crystal	case	method	remark	transition-state level, with the zero of energy at the separated reactants [eV]	activation barrier relative to the adsorbed state [eV]
amorphous Si3N4 with 4.3×10¹⁴ cm⁻² NH2 and 4.3×10¹⁴ cm⁻² NH	reaction [C2H3O2]* + HfCp2Me2 → Me* + [C2H3O2]Hf(C5H5)2Me (HfCp2Me2 = bis(cyclopentadienyl)dimethylhafnium) at a full inhibitor layer of acetic acid (bound by AcOH + NH2* → C2H3O2* + NH3; 4.3 per nm²), slab cell with a surface area of 1.16 nm²	optB88-vdW//r²SCAN+rVV10	not checked against measurements; from a constrained structure, not a true saddle; its edge-sharing tetrahedra may be unusually reactive; one patch of a glass that a learned potential made; other bonds change too; the slab has a lower form; the true top may be higher	1.43	2.50